Calculated properties

Formula & Symmetry & Theory & WF [eV] \\
\hline
CaPdAs(100) surface & Pnma, orthorhombic & r²SCAN & 2.23 \\